Simulation summary

compound  case  theory  remark  O 1s binding energy (referenced to the vacuum level of the adsorbate-free surface, calibrated to one measured line) [eV]  O 1s CLS relative to the substrate component [eV]
amorphous SiO2 with 2.1 OSiMe3 and 2.1 OH per nm²  O atom (in C2H4O2; bonded to H and C; donating an H bond to O) of reacted acetic acid (turned into C3H7O2 (with CH3 from the slab, on Si)), coverage 0.69 per nm²  PBEsol ΔSCF on r2SCAN+rVV10 geometries  its lab check passed, but had no case like this; one small patch, and a learned potential made the glass; the surface is metastable, as it has a lower form; other products may be lower  537.24  -0.30